Calculated properties

formula	space group	case	method	formation energy from the elements [eV atom⁻¹]
Zn2Mn3SbO8	P63mc	-	PBE+U	-1.93
Sn2SbPCl2	-	2D slab	r2SCAN+SOC	-0.40